First-principles data

- YScRuIr in F-43m: r²SCAN yttrium 4d occupation number per atom 2.2, normalized first moment of the occupied Y 4d projected density of states about EF -2.43 eV, scandium 3d occupation number per atom 1.7, normalized first moment of the occupied Sc 3d projected density of states about EF -2.03 eV, ruthenium 4d occupation number per atom 7.5, normalized first moment of the occupied Ru 4d projected density of states about EF -1.63 eV
- ordered Ga0.5Al0.5F2 in C2/m, monoclinic: r2SCAN+rVV10 shifted to the HSE06 gap threshold energy for direct absorption of 1 per micrometer 4.95 eV, calculated absorption edge offset above Eg 0.47 eV, threshold energy for direct absorption of 10 per micrometer 5.07 eV, direct contribution to the absorption coefficient at 589 nm 0.00 per μm, theoretical maximum power conversion efficiency of a 0.5 μm thick solar cell from direct absorption 0.0 %
- RbCrSbCl6 in C2: r2SCAN+U+rVV10 Cr–Cl nearest-neighbor distance 2.39 Å, Sb–Cl nearest-neighbor distance 2.53 Å, Rb–Cl nearest-neighbor distance 3.21 Å
- NbCuZn in P2_1/m, monoclinic: r²SCAN niobium 4d occupation number per atom 4.6, normalized first moment of the occupied Nb 4d projected density of states about EF -1.88 eV, copper 3d occupation number per atom 9.8, normalized first moment of the occupied Cu 3d projected density of states about EF -3.11 eV, zinc 3d occupation number per atom 9.9, normalized first moment of the occupied Zn 3d projected density of states about EF -7.46 eV